| Crystal | Symmetry | Method | Result |
|---|---|---|---|
| Ti$_4$C$_2$S | Cmcm | DFT (r2SCAN) | resistivity × MFP, worst axis 25.8 ×10⁻¹⁶ Ω m² |
| Sc6RhPd5 | Cmmm | DFT (r2SCAN) | resistivity × MFP, worst axis 9.86 ×10⁻¹⁶ Ω m² |
| ZrCoP | Pnma | DFT (r2SCAN) | resistivity × MFP, worst axis 182 ×10⁻¹⁶ Ω m² |
| CrRh$_5$Ir$_2$ | I4/mmm | DFT (r2SCAN) | resistivity × MFP, worst axis 6.31 ×10⁻¹⁶ Ω m²; degree of spin polarization of the current 44 % |
| Co2NiPt | I-4m2 | DFT (r2SCAN) | resistivity × MFP, worst axis 8.15 ×10⁻¹⁶ Ω m²; degree of spin polarization of the current 35 % |
| Zr$_4$SnC$_2$ | Cmcm | DFT (r2SCAN) | resistivity × MFP, worst axis 32.3 ×10⁻¹⁶ Ω m² |
| Ti$_8$MnSn$_2$ | Immm | DFT (r2SCAN) | resistivity × MFP, worst axis 44.3 ×10⁻¹⁶ Ω m² |
| La$_2$Ni$_4$Ge$_3$Si | P-4m2 | DFT (r2SCAN) | resistivity × MFP, worst axis 24.8 ×10⁻¹⁶ Ω m² |
| ScPdAu4 | C2/m | DFT (r2SCAN) | resistivity × MFP, worst axis 17.1 ×10⁻¹⁶ Ω m² |
| HfTa$_4$Nb$_2$ | Ama2 | DFT (r2SCAN) | resistivity × MFP, worst axis 29.8 ×10⁻¹⁶ Ω m² |
| Rh$_3$Zn$_2$ | P4/mmm | DFT (r2SCAN) | resistivity × MFP, worst axis 32.7 ×10⁻¹⁶ Ω m² |
| Sc$_2$AuZn | P4/mmm | DFT (r2SCAN) | resistivity × MFP, worst axis 28.5 ×10⁻¹⁶ Ω m² |
| Ca$_4$Ni$_3$Cu | Pmm2 | DFT (r2SCAN) | resistivity × MFP, worst axis 29.1 ×10⁻¹⁶ Ω m² |
| Ni$_2$PtBi$_6$ | P-31m | r²SCAN+rVV10 | resistivity × MFP, worst axis 22.0 ×10⁻¹⁶ Ω m² |
| Ca$_3$Y$_3$Sn$_4$ | Amm2 | DFT (r2SCAN) | resistivity × MFP, worst axis 62.8 ×10⁻¹⁶ Ω m² |
| La$_2$Ge$_3$Si | Imm2 | DFT (r2SCAN) | resistivity × MFP, worst axis 19.0 ×10⁻¹⁶ Ω m² |